YGd₂N₃ (P3̄m1) by r2SCAN => electrons per atom (filled shells, Gd 5d) 1.4, band centre from the Fermi level (filled shells, Gd 5d) -2.23 eV, electrons per atom (filled shells, Gd 4f) 7.0, band centre from the Fermi level (filled shells, Gd 4f) -3.69 eV, electrons per atom (filled shells, Y 4d) 1.4, band centre from the Fermi level (filled shells, Y 4d) -2.21 eV
LiMoSb2O8 (Cmmm) by r²SCAN+U => electrons per atom (filled shells, O 2p) 5.0, band centre from the valence band top (filled shells, O 2p) -3.96 eV
UY₃Li₄Se₈ (R3̄m) by r2SCAN => electrons per atom (filled shells, Y 4d) 1.8, electrons per atom (filled shells, U 6d) 2.0, electrons per atom (filled shells, U 5f) 3.2, band centre from the valence band top (filled shells, U 5f) -0.21 eV, electrons per atom (filled shells, Se 4p) 4.8, band centre from the valence band top (filled shells, Se 4p) -3.59 eV
Pt₉Y₂Sb (P4/mmm) by r2SCAN => electrons per atom (filled shells, Y 4d) 2.2, band centre from the Fermi level (filled shells, Y 4d) -3.51 eV, electrons per atom (filled shells, Pt 5d) 9.0, band centre from the Fermi level (filled shells, Pt 5d) -3.22 eV, electrons per atom (filled shells, Sb 5s) 1.7, band centre from the Fermi level (filled shells, Sb 5s) -10.34 eV
NbTa₂Ti₄ (P1̄) by r2SCAN => electrons per atom (filled shells, Ti 3d) 2.9, band centre from the Fermi level (filled shells, Ti 3d) -1.15 eV, electrons per atom (filled shells, Ta 5d) 4.1, band centre from the Fermi level (filled shells, Ta 5d) -1.66 eV, electrons per atom (filled shells, Nb 4d) 4.5, band centre from the Fermi level (filled shells, Nb 4d) -1.60 eV
Y4CoZn3 (P4/mmm) by r2SCAN => electrons per atom (filled shells, Y 4d) 2.5, band centre from the Fermi level (filled shells, Y 4d) -1.70 eV, electrons per atom (filled shells, Co 3d) 7.8, band centre from the Fermi level (filled shells, Co 3d) -1.84 eV, electrons per atom (filled shells, Zn 3d) 9.9, band centre from the Fermi level (filled shells, Zn 3d) -7.20 eV
C₁₀H₄₀Mn₂N₁₀S₆Sn₂ (P1̄) by r²SCAN+rVV10 => electrons per atom (filled shells, S 3p) 4.8, band centre from the valence band top (filled shells, S 3p) -2.51 eV
CoSeO₄·5H₂O (P1̄) by r²SCAN+U+rVV10 => electrons per atom (filled shells, O 2p) 5.0, band centre from the valence band top (filled shells, O 2p) -3.95 eV
C20H22Mo2N2O8 (P-1) by r²SCAN+rVV10 => electrons per atom (filled shells, N 2p) 3.2, band centre from the valence band top (filled shells, N 2p) -5.26 eV, electrons per atom (filled shells, H 1s) 0.6, band centre from the valence band top (filled shells, H 1s) -6.91 eV, electrons per atom (filled shells, Mo 4d) 4.5, band centre from the valence band top (filled shells, Mo 4d) -1.96 eV
Sr2CuAu3As4 (P-4m2) by r2SCAN => electrons per atom (filled shells, Cu 3d) 9.8, band centre from the Fermi level (filled shells, Cu 3d) -2.73 eV, electrons per atom (filled shells, Au 5d) 9.6, band centre from the Fermi level (filled shells, Au 5d) -5.11 eV, electrons per atom (filled shells, As 4s) 1.8, band centre from the Fermi level (filled shells, As 4s) -11.18 eV
Tl₆TeS₂ (P31m) by r²SCAN+rVV10 => electrons per atom (filled shells, Tl 6s) 1.7, band centre from the valence band top (filled shells, Tl 6s) -4.83 eV, electrons per atom (filled shells, Tl 6p) 1.2, electrons per atom (filled shells, Te 5s) 1.7, band centre from the valence band top (filled shells, Te 5s) -10.27 eV, electrons per atom (filled shells, Te 5p) 4.3
Pt₈IrV₂ (C2/m) by r2SCAN => electrons per atom (filled shells, V 3d) 3.8, band centre from the Fermi level (filled shells, V 3d) -2.40 eV, electrons per atom (filled shells, Ir 5d) 8.0, band centre from the Fermi level (filled shells, Ir 5d) -2.95 eV, electrons per atom (filled shells, Pt 5d) 8.9, band centre from the Fermi level (filled shells, Pt 5d) -3.84 eV
ScZrRu (Cmcm) by r2SCAN => electrons per atom (filled shells, Sc 3d) 1.7, band centre from the Fermi level (filled shells, Sc 3d) -1.93 eV, electrons per atom (filled shells, Zr 4d) 3.1, band centre from the Fermi level (filled shells, Zr 4d) -1.90 eV, electrons per atom (filled shells, Ru 4d) 7.5, band centre from the Fermi level (filled shells, Ru 4d) -2.29 eV
Co₂Mn₃FeP₆O₂₄ (P1) by r²SCAN+U => electrons per atom (filled shells, P 3p) 1.0, band centre from the valence band top (filled shells, P 3p) -6.07 eV, electrons per atom (filled shells, O 2p) 5.1, band centre from the valence band top (filled shells, O 2p) -3.90 eV
Au₆Ag₆Sr (Immm) by r2SCAN => electrons per atom (filled shells, Ag 4d) 9.9, band centre from the Fermi level (filled shells, Ag 4d) -4.65 eV, electrons per atom (filled shells, Au 5d) 9.8, band centre from the Fermi level (filled shells, Au 5d) -4.55 eV
C₄H₁₀ClNO (P1̄) by r²SCAN+rVV10 => electrons per atom (filled shells, N 2p) 3.5, band centre from the valence band top (filled shells, N 2p) -6.38 eV, electrons per atom (filled shells, Cl 3p) 5.7, band centre from the valence band top (filled shells, Cl 3p) -0.59 eV